First-principles data

compound	space group	system	measured	functional	result
orthorhombic Pb₂PtCaO₆	Cmmm	P = 7.5 GPa	-	optB88-vdW	frequency of the lowest Γ-point optical mode (negative values denote imaginary frequencies) 65.75 cm^-1
cubic Cr₄MnCaSe₈	F4̄3m	-0.5% [111] uniaxial strain	-	r2SCAN	frequency of the lowest Γ-point optical mode (negative values denote imaginary frequencies) 81.76 cm^-1
InAlPSb	R3m	-	-	r2SCAN	frequency of the lowest Γ-point optical mode (negative values denote imaginary frequencies) 36.82 cm^-1
rhombohedral InB₄NAs₄	R3m	(101̄0) plane strained biaxially by -1.2%	-	r2SCAN	frequency of the lowest Γ-point optical mode (negative values denote imaginary frequencies) 65.42 cm^-1
hexagonal PtTaSi	P6₃mc	-	-	PET-OMat-S (machine-learned potential)	frequency of the lowest Γ-point optical mode (negative values denote imaginary frequencies) 87.66 cm^-1
rhombohedral Pb₃Sb₂S₄Te₂	R3̄m	-	-	LDA	frequency of the lowest Γ-point optical mode (negative values denote imaginary frequencies) 25.88 cm^-1
hexagonal Sr₃Na₃AsSb₂	P6̄2m	P = 3 GPa	-	vdW-DF2	frequency of the lowest Γ-point optical mode (negative values denote imaginary frequencies) 89.45 cm^-1
AgHg2GaTe4	I-42m	-1.2% biaxial strain in the (001) plane	-	r2SCAN	frequency of the lowest Γ-point optical mode (negative values denote imaginary frequencies) 21.31 cm^-1
NaCuS	P63/mmc	-	-	HSE03	frequency of the lowest Γ-point optical mode (negative values denote imaginary frequencies) 62.50 cm^-1
cubic barium disilicide	P4₃32	(111) plane strained biaxially by +2%	-	PBEsol	frequency of the lowest Γ-point optical mode (negative values denote imaginary frequencies) 51.85 cm^-1
rhombohedral SnY₂C	R3̄m	-	-	PBEsol	frequency of the lowest Γ-point optical mode (negative values denote imaginary frequencies) 78.16 cm^-1
monoclinic BiSbGeO₅	Cm	+2.4% [001] uniaxial strain, lateral dimensions fixed	-	PBEsol	frequency of the lowest Γ-point optical mode (negative values denote imaginary frequencies) 33.50 cm^-1; ⟨ε∞⟩ 5.261; n∞ (orientational average) 2.294
trigonal Al₄In₂P₃As₃	P3m1	-	-	r2SCAN	frequency of the lowest Γ-point optical mode (negative values denote imaginary frequencies) 37.22 cm^-1
rhombohedral zinc silicon nitride	R3̄m	-	-	PET-MAD-S 1.6 (machine-learned potential)	frequency of the lowest Γ-point optical mode (negative values denote imaginary frequencies) 110.8 cm^-1; lattice thermal conductivity at 300 K, averaged over x, y and z 11.16 W/(m K); phonon thermal conductivity perpendicular to the c-axis at 300 K 13.53 W/(m K); lattice thermal conductivity in the c direction at 300 K 6.420 W/(m K); mean phonon thermal conductivity κph at 300 K, excluding phonon-isotope scattering 11.41 W/(m K)
tetragonal IrLaNaSr₂	P4/mmm	-	-	PET-MAD-S 1.6 (machine-learned potential)	frequency of the lowest Γ-point optical mode (negative values denote imaginary frequencies) 46.92 cm^-1
tetragonal rutile tin dioxide	-	(100) plane strained biaxially by +1.5%	unstrained SnO2 (P42/mnm): thermal conductivity 0.295 W/(cm K), or 29.5 W/(m K) (ceramic, 314.6 K, 98 wt% SnO2, bulk density 6.62 g/cm3); unstrained SnO2 (rutile, P42/mnm): thermal conductivity 55 W/(m K) (in the basal plane); unstrained SnO2 (tetragonal, P42/mnm): thermal conductivity 51.4 W/(m K) (single crystal, along c, 298 K, laser flash)	PBEsol	frequency of the lowest Γ-point optical mode (negative values denote imaginary frequencies) 110.1 cm^-1; lattice thermal conductivity at 300 K, averaged over x, y and z 34.75 W/(m K); phonon thermal conductivity perpendicular to the c-axis at 300 K 30.12 W/(m K); lattice thermal conductivity in the c direction at 300 K 43.99 W/(m K); mean phonon thermal conductivity κph at 300 K, excluding phonon-isotope scattering 36.39 W/(m K)